Crystal; Theory; Remark; Eb for neutral defects (positive if bound) [eV]
complex of Fe_Mo and a nearby H adatom in unsupported monolayer 2H-MoS2; rev-vdW-DF2; not checked against measurements; 1.55